DFT results

Ca5LaPd6 (space group Cmmm, no. 65) | DFT (r2SCAN) | E_form: -0.70 eV per atom
copper germanium selenide (space group P31m, no. 157) | DFT (r2SCAN) | N(EF): 0.44 per eV per atom